First-principles data

## gaseous In(AsH3)⁻, triplet, anion of: (arsine)indium
ωB97X-D3(BJ) results
R_In–As: 2.857 Å

## second transition state in the aqueous oxidation of the In-As bond of In(OH)2(H2O)-AsH2 (a cluster model of InAs) by H2O2 with H3O⁺, 3 further explicit waters, etchant at 1 mol/L, its parts already together, multistep oxidation; at this point: 2 H transfers
B3LYP-D4/C-PCM results
interatomic distance r(In-As) for the bond to the departing group: 2.638 Å
imaginary frequency magnitude: 280 cm^-1

## fourth transition state in the aqueous cleavage of the In-As bond of In(OH)2(H2O)-AsH2 (a cluster model of InAs) by acetic acid, 3 further explicit waters, etchant at 1 mol/L, a path on which the metal first binds the new group; at this point: In-As breaks
B3LYP-D4/C-PCM results
remark: the vibrations don't confirm a saddle
interatomic distance r(In-As) for the bond to the departing group: 3.725 Å
imaginary frequency magnitude: 15 cm^-1

## first transition state in the aqueous oxidation of the In-As bond of In(OH)2(H2O)-AsH2 (a cluster model of InAs) by HO2⁻, 3 further explicit waters, etchant at 1 mol/L, multistep oxidation; at this point: As-O forms and O-O breaks
B3LYP-D4/C-PCM results
interatomic distance r(In-As) for the bond to the departing group: 2.615 Å
imaginary frequency magnitude: 535 cm^-1